DFT results

When As3Ti4 (space group I-43d) is calculated with AM05, the DOS within ~0.4 eV of EF is 0.814 states/eV per atom.
We ran SOGGA on BaIn2PdPt (space group P4/nmm) and found that its DOS within ~0.4 eV of EF is 0.556 states/eV per atom.
When Ru substituting for Ni in LaNiO3 (space group R-3c) (12.5% Ru) is calculated with HSE (remark: doubtful), the DOS within ~0.4 eV of EF is 0.000 states/eV per atom.
We ran r2SCAN+SOC on CN4Ta5 (space group P-6m2) and found that its DOS within ~0.4 eV of EF is 0.302 states/eV per atom.
When a neutral vanadium vacancy defect (site 1 of 4) in RuV15 (space group Pm-3m) (periodic cell with 32 atoms) is calculated with HSE, the DOS within ~0.4 eV of EF is 0.962 states/eV per atom.
We ran SG4 on CoPdGe2Si2 (space group R3m) and found that its DOS within ~0.4 eV of EF is 0.285 states/eV per atom.
When a neutral Zn vacancy defect (7-fold site) in MgSr4Zn3 (space group Pmm2) (periodic cell with 32 atoms) is calculated with GGA-PBEsol, the DOS within ~0.4 eV of EF is 0.922 states/eV per atom.
We ran optPBE-vdW on Zr2ZnN (space group P63/mmc) and found that its DOS within ~0.4 eV of EF is 0.536 states/eV per atom.